First-principles data

Meep, on r2SCAN+U with the gap of HSE06 run on BaNi₃V₂O₁₀H₂ (R-3m, rhombohedral) finished: polarization extinction ratio (PER) of the wire grid at 193 nm = 26.5 dB, wire-grid transmission for the passed polarisation at 193 nm = 31 %
Meep, on r2SCAN run on Cd₆In intermetallic (P4/mmm, tetragonal) finished: polarization extinction ratio (PER) of the wire grid at 193 nm = -4.4 dB, wire-grid transmission for the passed polarisation at 193 nm = 19 %
Meep, on r2SCAN with the gap of HSE06 run on wurtzite-stannite MgCu₂SiSe₄ finished: polarization extinction ratio (PER) of the wire grid at 193 nm = 36.2 dB, wire-grid transmission for the passed polarisation at 193 nm = 22 %
Meep, on r2SCAN run on FeCo₄Al₅ intermetallic (P4/mmm, tetragonal) finished: polarization extinction ratio (PER) of the wire grid at 193 nm = 27.8 dB, wire-grid transmission for the passed polarisation at 193 nm = 29 %
Meep, on r2SCAN+rVV10 run on ScNi₂In₂ intermetallic (P-3m1, trigonal) finished: polarization extinction ratio (PER) of the wire grid at 193 nm = 11.6 dB, wire-grid transmission for the passed polarisation at 193 nm = 28 %
Meep, on PBEsol run on LaPd₂Ga₃ intermetallic (P6/mmm, hexagonal), gap: HSE06, wavelength: 193, period: 100, width: 30, height: 150 finished: polarization extinction ratio (PER) of the wire grid at 193 nm = 18.7 dB, wire-grid transmission for the passed polarisation at 193 nm = 31 %
Meep, on r2SCAN run on OsSe2 (Pa-3) finished: polarization extinction ratio (PER) of the wire grid at 193 nm = 25.9 dB, wire-grid transmission for the passed polarisation at 193 nm = 29 %
Meep, on r2SCAN+U with the gap of HSE06 run on manganese vanadium oxide (Mn₂V₃O₈) (P4₃32, cubic) finished: polarization extinction ratio (PER) of the wire grid at 193 nm = 36.0 dB, wire-grid transmission for the passed polarisation at 193 nm = 29 %
Meep, on r2SCAN run on Sc2ZnSi2 (C2/m) finished: polarization extinction ratio (PER) of the wire grid at 193 nm = 18.6 dB, wire-grid transmission for the passed polarisation at 193 nm = 33 %
Meep, on PBEsol run on DyAuIn intermetallic (P-62m, hexagonal), gap: HSE06, wavelength: 193, period: 100, width: 30, height: 150 finished: polarization extinction ratio (PER) of the wire grid at 193 nm = 14.1 dB, wire-grid transmission for the passed polarisation at 193 nm = 26 %
Meep, on r2SCAN with the gap of HSE06 run on calcium indium oxide (Ca₃In₄O₉) (Cmm2, orthorhombic) finished: polarization extinction ratio (PER) of the wire grid at 193 nm = 10.2 dB, wire-grid transmission for the passed polarisation at 193 nm = 52 %
Meep, on r2SCAN run on scandium copper silicide (Sc₂CuSi₂) (C2/m, monoclinic) finished: polarization extinction ratio (PER) of the wire grid at 193 nm = 20.8 dB, wire-grid transmission for the passed polarisation at 193 nm = 31 %
Meep, on r2SCAN with the gap of HSE06 run on PrSr₂SbO₆ (Fm-3m, cubic) finished: polarization extinction ratio (PER) of the wire grid at 193 nm = 4.8 dB, wire-grid transmission for the passed polarisation at 193 nm = 67 %
Meep, on r2SCAN+rVV10 with the gap of HSE06 run on ScSbTe (Pnma, orthorhombic) finished: polarization extinction ratio (PER) of the wire grid at 193 nm = 15.7 dB, wire-grid transmission for the passed polarisation at 193 nm = 30 %
an index that was given by hand run on Sc₂SiSe (R-3m, rhombohedral), gap: HSE06, wavelength: 193, period: 100, width: 30, height: 150 (remark: with an index that was given by hand) finished: polarization extinction ratio (PER) of the wire grid at 193 nm = 19.1 dB, wire-grid transmission for the passed polarisation at 193 nm = 29 %, film refractive index at 193 nm = 1.56, extinction coefficient κ of the film at a wavelength of 193 nm = 1.98
Meep, on r2SCAN run on strontium calcium germanide (Sr₃CaGe₈) (R32, rhombohedral) finished: polarization extinction ratio (PER) of the wire grid at 193 nm = 9.7 dB, wire-grid transmission for the passed polarisation at 193 nm = 27 %
Meep, on r2SCAN+U with the gap of HSE06 run on double perovskite strontium copper tellurate finished: polarization extinction ratio (PER) of the wire grid at 193 nm = 12.7 dB, wire-grid transmission for the passed polarisation at 193 nm = 49 %
Meep, on r2SCAN run on NiSi₂ (nickel disilicide) (Fm-3m, cubic) finished: polarization extinction ratio (PER) of the wire grid at 193 nm = 23.2 dB, wire-grid transmission for the passed polarisation at 193 nm = 36 %
Meep, on r2SCAN+U with the gap of HSE06 run on Ni₃Fe₂(SeO₃)₆·2H₂O (P-1, triclinic) finished: polarization extinction ratio (PER) of the wire grid at 193 nm = 22.0 dB, wire-grid transmission for the passed polarisation at 193 nm = 33 %
Meep, on r2SCAN with the gap of HSE06 run on Sc3MoN4 (P2/c) finished: polarization extinction ratio (PER) of the wire grid at 193 nm = 32.2 dB, wire-grid transmission for the passed polarisation at 193 nm = 25 %
Meep, on r2SCAN run on silver rhodium telluride (AgRhTe₄) (P2/m, monoclinic) finished: polarization extinction ratio (PER) of the wire grid at 193 nm = 19.6 dB, wire-grid transmission for the passed polarisation at 193 nm = 27 %
Meep, on r2SCAN with the gap of HSE06 run on orthorhombic calcium metagermanate perovskite finished: polarization extinction ratio (PER) of the wire grid at 193 nm = 8.3 dB, wire-grid transmission for the passed polarisation at 193 nm = 60 %
Meep, on r2SCAN with the gap of HSE06 run on Sc₂SiI₂ (R-3m, rhombohedral) finished: polarization extinction ratio (PER) of the wire grid at 193 nm = 19.1 dB, wire-grid transmission for the passed polarisation at 193 nm = 28 %
Meep, on r2SCAN+rVV10 run on Sc₅AsTe₅ (C2/m, monoclinic) finished: polarization extinction ratio (PER) of the wire grid at 193 nm = 25.1 dB, wire-grid transmission for the passed polarisation at 193 nm = 28 %